{"formula": "intermetallic V2Pt3Pd", "sg": "Pmm2", "xc": "r²SCAN+rVV10", "remark": "doubtful: it includes the strain energy of another functional's geometry", "formation energy [eV per atom]": -0.53}